r²SCAN gives the scandium titanium carbide ScTiC2 (P63/mmc, no. 194) a wavelength (dip in reflectance) of 420 nm and a reflectance (dip in reflectance) of 30 %.
r²SCAN predicts that the lanthanum gold arsenide LaAuAs (P63/mmc, no. 194) has a wavelength (dip in reflectance) of 560 nm and a reflectance (dip in reflectance) of 39 %.
r²SCAN predicts that the manganese gallium sulfide Mn2GaS4 (Fd-3m, no. 227) has a wavelength (dip in reflectance) of 630 nm and a reflectance (dip in reflectance) of 8 %.
r²SCAN gives Zr2CoGa8 intermetallic (P4/mmm, no. 123) a wavelength (dip in reflectance) of 460 nm and a reflectance (dip in reflectance) of 51 %.
r²SCAN predicts that Ni2FeAl (I4/mmm) has a wavelength (dip in reflectance) of 700 nm and a reflectance (dip in reflectance) of 38 %.
r²SCAN gives Hf4Zn intermetallic (I4/mmm, no. 139) a wavelength (dip in reflectance) of 460 nm and a reflectance (dip in reflectance) of 46 %.
r²SCAN gives Sc4SnC2As (P-6m2, no. 187) a wavelength (dip in reflectance) of 690 nm and a reflectance (dip in reflectance) of 50 %.
r²SCAN predicts that Mg4Rh (I4/m) has a wavelength (dip in reflectance) of 670 nm and a reflectance (dip in reflectance) of 55 %.